{"formula": "clean W(110) surface", "case": "trichloro(cyclopentadienyl)hafnium adsorbed on a full inhibitor layer of butanethiol (bound by BuSH → C4H9S* + ½ H2; 6.1 per nm²), slab cell with a surface area of 1.48 nm²", "xc": "optB88-vdW//r2SCAN+rVV10", "remark": "not checked against measurements", "energy change on adsorption of the intact molecule (negative if bound) [eV]": -0.44}
{"formula": "amorphous HfO2 surface bearing 6.7 OH groups per nm²", "case": "reaction HfCl4 → HfCl3* + Cl* at a full inhibitor layer of hexafluoroacetylacetone (enol) (bound by Hhfac + OH* → C5HO2F6* + H2O; 2.5 per nm²), less one molecule per cell,, slab cell with a surface area of 1.19 nm²", "xc": "r2SCAN+rVV10", "remark": "not checked against measurements; one patch of a glass that a learned potential made; the reference layer relaxed to a lower form", "transition-state energy relative to the separated reactants [eV]": -1.22, "energy barrier with respect to the adsorbed state [eV]": 0.40, "change in transition-state energy on inhibition, inhibited minus uninhibited, most favourable site on each surface [eV]": 1.06, "reaction energy to the adsorbed products, relative to the separated reactants [eV]": -2.03}